[LC-ωPBE-D3(BJ)/SMD//B3LYP-D4] the aqueous cleavage of the Si-O bond of Si(OH)3-OSiH3 (a cluster model of SiO2) by OH⁻, 1 further explicit water, etchant at 1 mol/L, associative path (remark: this method missed its lab check; with so few waters the separated reactants lie too high, so the etchant seems too reactive): free energy of the pre-reaction complex with respect to the isolated reactants at 25 °C = -27.0 kJ/mol, Gibbs free energy difference ΔG at 25 °C of transition state 1 (Si-O formation accompanied by H transfer) with respect to the sum of the isolated reactants = 24.7 kJ/mol, Gibbs free energy change for forming the intermediate adduct from the separated reactants at 25 °C = -19.9 kJ/mol, Gibbs free energy of TS2 (Si–O bond cleavage) relative to the separated reactants at 25 °C = 6.6 kJ/mol, Gibbs energy ΔG of the post-reactive complex relative to the reactants at infinite separation (25 °C) = -28.7 kJ/mol
[HSE06-D3(BJ)//r2SCAN+rVV10 with a CCSD(T) cluster correction] hydroxylated (101) face of α-cristobalite (SiO₂) bearing 4.9 Q³ silanols per nm², etch step (*O)3Ge(OH) + HCl(g) → (*O)3GeCl + H2O(g) (HCl replacing OH; Ge in place of the reacting Si atom), 1.63 nm² cell (remark: not checked against measurements): adsorption energy ΔE_ads of the unreacted species (more negative = more strongly bound) = -0.32 eV, net energy change from isolated reactants to isolated products = -0.11 eV, reaction energy ΔEr (free reactants to adsorbed products, desorption excluded) = -0.45 eV, desorption energy E_des of the volatile product = 0.34 eV
[r2SCAN with a full core hole] non-crystalline InGaZnO₄, O atom (neighbours Ga at 1.86 Å (which has 4 O), Ga at 1.88 Å (4 O), Zn at 2.05 Å (5 O)), defect-free, quenched sample 1, 1 eV broadening, energy scale calibrated to ZnO's measured peak (remark: not checked against measurements; a learned potential made the glass): O K-edge absorption cross section at the 1st of 2 peaks = 1.10 Mb, oxygen K-edge photoabsorption cross section at peak 2 of 2 = 0.81 Mb
[r2SCAN+rVV10 on r2SCAN geometries] amorphous Al₂SiO₅ with one added K atom, charge +1, mean over cells (remark: not checked against measurements; a learned potential made the glass; a lower path may be missing): activation barrier for moving 10 Å from the ground-state site = 2.74 eV
[BEEF-vdW on rescaled rev-vdW-DF2 geometries] substitutional S atom in the topmost atomic layer of the stepped Rh(211) surface (remark: the same calculation in rev-vdW-DF2 missed its lab check on pure metals; reference state: run without spin, though it may be magnetic): E_segr from a like site at 4.5 Å depth to this site (negative if exothermic) = -2.79 eV
[HSE06 (relaxed in HSE06)] an O vacancy in amorphous In-Ga-Zn oxide (In:Ga:Zn = 2:1:3), mean over sites, Fermi level at the conduction band minimum, against ½O2 (remark: a learned potential made the glass; not checked against measurements): formation energy of the defect in the +2 charge state = 2.91 eV
[HSE06] ordered PbZr₀.₅Ti₀.₅O₃ (space group R3m), chromium replacing zirconium (remark: a further charge may be stable; this method missed its lab check): most positive thermodynamically stable charge state = 2 e, lowest value of q among the stable charge states = -1 e
[r2SCAN-D4//ωB97X-D3(BJ)] dissociative electron attachment to gas-phase RuO₂(OH) yielding O⁻ and RuO(OH) (remark: not checked against measurements; a ground state's spin is unsure): 0 K thermochemical threshold energy = 3.90 eV
[ωB97M-V//r2SCAN+rVV10] amorphous Al₂O₃ surface bearing 7.2 OH groups per nm², inhibitor layer of butyl(dimethylamino)dimethylsilane (bound by SiMe2(nBu)(NMe2) + H* → SiC6H15* + C2H7N), 1.11 nm² cell (remark: r2SCAN+rVV10 missed its lab check on layers' densities and losses; one patch of a glass that a learned potential made; the slab has a lower form): reaction energy per added molecule from 0 to 0.9 per nm² = -1.41 eV, reaction energy per added molecule from 0.9 to 1.8 per nm² = -1.35 eV, reaction energy per added molecule from 1.8 to 2.7 per nm² = -1.09 eV, reaction energy per added molecule from 2.7 to 3.6 per nm² = -0.40 eV
[HSE06] 4H-SiC (space group P63mc), F on C's site next to a vacancy of Si, 4H polytype, charge +1, spin 1, on the hexagonal site of Si and the quasi-cubic site of C, about Cs symmetry, nucleus: Si with 4 C at 1.82 to 1.90 Å, 1.82 Å from the atom with the most spin (remark: the isotropic part lacks core polarization): Si-29 contact hyperfine constant = 12.0 MHz, axial spin-dipolar term b of the ²⁹Si A-tensor (A∥ = a_iso + 2b) = -0.64 MHz
[HSE06-D3(BJ)//r2SCAN+rVV10] alpha-AlF₃ (011̄2) slab with one surplus AlF₃ formula unit on the surface, ligand transfer F* + HCOOH → HCOO* + HF, which hands HCOO to the added Al atom (originally bonded to 5 F), 1.92 nm² cell (remark: not checked against measurements; the product has a lower form): energy of reaction between the separated reactants and the separated products = 0.52 eV, desorption energy of the volatile product = 1.41 eV
[ωB97M(2) with measured sublimation enthalpies] reaction MoCp(CO)2(NO)(g) + 3 HCOOH(g) → Mo(s) + HCN(g) + 9 CO(g) + 5 H2(g) (remark: the same calculation in ωB97M-V missed its lab check): reaction enthalpy at 298 K = 5.54 eV
[r2SCAN+rVV10] a free-standing (111) film of 5 cation layers cut from monoclinic (P21/c) HfO2, bare (remark: not checked against measurements; the k-mesh can miss a band edge): average ionization potential of the two surfaces = 7.18 eV, EA (average of both surfaces) = 2.64 eV, calculated electronic band gap (counting any surface states) = 4.5 eV
[ωB97M-V//r2SCAN+rVV10] clean w-ZnO(101̄0), reaction Zn* + MoF6(g) → [1 Mo in Zn's place, with 4 F adsorbed]* + ZnF2(g) at a top Zn atom (originally bonded to 3 O), 1.34 nm² cell (remark: not checked against measurements): ΔE_rxn of the conversion = -1.90 eV
[r2SCAN + spin-orbit coupling] In₂NiY (space group Cmcm), r2SCAN structure, axes a < c < b: ⟨vF⟩ = 5.39 ×10⁵ m/s
[LAK + Landauer transport] asymmetric 52.2° grain boundary (5 -11 3)/(-5 -9 7) (Σ31) in fcc Cu (remark: the same calculation in r2SCAN missed its lab check): specific resistance = 0.197 fΩ m², ⟨R⟩ for electrons impinging from the (5 1̄1 3) grain = 18.9 %, ⟨R⟩ for electrons impinging from the (5̄ 9̄ 7) grain = 17.6 %, Landauer conductance per unit area = 0.9260 ×10¹⁵ S/m²
[r²SCAN] dangling bond on a silicon atom with two Si and one O nearest neighbors, in the vicinity of the interface of the Si(001)/SiO₂/HfO₂ stack, 0.6 Å into the Si from interface 1, the upper (001) face of Si against SiO2, total charge 0, reaction: Si• + H2 → Si-H + H (remark: one path at one site in one model; the released atom ends up bonded, not free; the same calculation in HSE06 missed its lab check): initial-state energy on the reaction path, measured from the bare neutral dangling bond and isolated H₂ = -0.26 eV, energy at the top of the minimum-energy path relative to the unreacted neutral dangling bond and isolated H₂ = 0.92 eV, final-state energy on the reaction path, measured from the unreacted neutral dangling bond and isolated H₂ = 0.22 eV, asymptotic reaction energy (separated reactants to separated products) = 1.12 eV
[DD-PBE0 on HSE06 geometries] sinoite (Si₂N₂O), vacancy on the nitrogen sublattice neighboring carbon replacing nitrogen, charge -1, spin 1/2, about C1 symmetry, nucleus: O with 2 Si at 1.62 to 1.64 Å, 1.64 Å from the atom with the most spin: isotropic ¹⁷O hyperfine constant A_iso = -32.6 MHz, A_dip(¹⁷O) (A∥ = A_iso + 2A_dip) = -6.65 MHz, ¹⁷O quadrupolar coupling constant CQ = -5.35 MHz, integrated spin magnetization in the atom's Voronoi volume = 0.041 electrons
[r2SCAN-D4//ωB97X-D3(BJ)] gas-phase dissociative ionization e⁻ + Si(NH2)(OMe) → Si(NH2)⁺ + OCH3 + 2 e⁻ (remark: not checked against measurements): 0 K thermochemical threshold energy = 11.36 eV
[HSE06 on r2SCAN geometries] non-crystalline Ga₂O₃, Ga atom (with a share of the trapped electrons; neighbours O at 1.89, 1.92 and 2.08 Å; nearest metal Ga at 2.54 Å; 1.28 Å from the defect) at an O vacancy holding one H (charge -1; as H on metal; the missing O was bonded to 3 Ga; nearest metals Ga at 1.3 Å, Ga at 1.6 Å, Ga at 2.6 Å, Ga at 3.5 Å and Ga at 3.5 Å) (remark: such values missed their lab check; a learned potential made the glass; metals trap two of the electrons, and in HSE06 such forms are almost never as stable as charge +1): ⁷¹Ga NMR quadrupolar coupling parameter C_Q = -34.6 MHz, EFG tensor asymmetry = 0.75
[PBE0-D3(BJ)/SMD//B3LYP-D4 with 12 explicit outer waters] reaction [WO₂(OH)₂(H₂O)₂] + C₆H₅NO₂ ⇌ [WO₂(C₆H₄NO₂)(OH)(H₂O)] + 2 H₂O in aqueous solution, ligand, in any protonation state: picolinate (remark: not checked against measurements, and ωB97M-V/SMD's mean absolute error on binding constants is 1.8 log units): log_10 K (25 °C) = 2.3
[r2SCAN+rVV10] Ge(111), with one H on each top Ge atom, etch step (*Ge)3GeH + H2O(g) + H2O(g) → (*Ge)2GeH(OH) + *GeH + H2O(g) (H2O breaking the Ge-Ge back bond, with a second H2O as the proton's relay), 1.25 nm² cell: transition-state shift in the cell's outward dipole moment, referenced to the surface before the step = 0.27 e Å, change in outward dipole moment per cell after the reaction step and removal of any gaseous product, relative to the surface before the step = 0.11 e Å
[r²SCAN] Au (space group Fm-3m), O trapped at a vacancy, O next to 3 Au, including the vacancy's formation, O taken from O2 gas (remark: not checked against measurements): E_sol (no ZPE) = 1.23 eV, ZPE-corrected solution energy = 1.24 eV
[rev-vdW-DF2] the reaction CHNH* → CH* + NH* on Si-terminated C49-TiSi2(021) (axes a < c < b) (remark: this method missed its lab check): intrinsic activation energy of the surface step, from the adsorbed reactant = 0.64 eV
[LDA] wurtzite AlN with Ca on 4.17% of the cation sites and Zr on 4.17% of the cation sites, stress-free, one quasi-random Al44Ca2Zr2N48 cell, lowest unconstrained path found for polarization reversal in 48 formula units (remark: not checked against measurements): polarisation switching barrier = 83.0 meV per formula unit
[ωB97M-V/SMD//B3LYP-D4] the first transition state in the aqueous cleavage of the Si-N bond of SiH(OH)2-NHSiH3 (a cluster model of silicon nitride) by HF, 3 further explicit waters, etchant at 1 mol/L, associative path; at this point: Si-F forms: WBI of the Si–N bond to the leaving group = 0.55, IAO charge on the central Si atom = 1.62 e, IAO partial charge of the leaving nitrogen atom = -0.96 e, Wiberg bond index of the forming Si–F bond = 0.16
[r2SCAN with HSE06 band edges] alpha-Si₃N₄, strontium replacing silicon, on the 6c site with 4 N neighbours at a mean 1.74 Å, in the growth that favours it most, with chemical potentials relative to the elements of -2.25 eV for Sr and -1.6 eV for Si (remark: not converged with the cell's size; not checked against measurements): ΔEf(q = 0) with the Fermi energy at the VBM = 5.57 eV, ΔEf(q = -2) with the Fermi energy at the VBM = 10.96 eV
[GGA-PBEsol] ReZrSi (space group P6̄2m), r2SCAN structure: ρ₀λ product along a (constant mean free path approximation) = 61.6 ×10⁻¹⁶ Ω m², product of bulk resistivity and electron mean free path for current along c, with constant mean free path = 20.3 ×10⁻¹⁶ Ω m², ρλ product (constant mean free path, from the direction-averaged conductivity) = 36.7 ×10⁻¹⁶ Ω m²
[PBEsol on r2SCAN+rVV10 geometries] freestanding (110)-oriented monoclinic ZrO₂ (P21/c) thin film with a thickness of 8 cation layers, with 1 HF taken up on each face per 39 Å² cell (remark: not checked against measurements; sensitive to the arrangement of H): absolute vacuum-level difference between the two surfaces = 0.00 eV
[ωB97X-D3(BJ)] gaseous TaF4(NH2), name: amidotetrafluorotantalum: max. bond angle F-Ta-N = 119 degrees
[rev-vdW-DF2] C₂H₂* → CHC* + H* on the Al-terminated θ-CuAl₂(001) surface (remark: this method missed its lab check): intrinsic activation energy of the surface step, from the adsorbed reactant = 1.57 eV, saddle-point energy with respect to the gaseous reactant = -0.65 eV
[harmonic transition-state theory on RPBE//rev-vdW-DF2] H-elimination step SiH₃N(C(CH₃)(NCH₃))(CH₃)(ad) → SiH₂N(C(CH₃)(NCH₃))(CH₃)(ad) + H(ad) on the Co/Si termination of CoSi(100) (remark: it probably has a faster way to split): log₁₀ of the forward rate constant kf (s⁻¹) at 200 °C = 12.9, log₁₀ of the forward rate constant kf (s⁻¹) at 300 °C = 13.0, log₁₀ of the forward rate constant kf (s⁻¹) at 400 °C = 13.0, log10 kb (s⁻¹ per site, unit coverages) at 300 °C = 11.1, reactive sticking coefficient at 300 °C (log10) = 0.0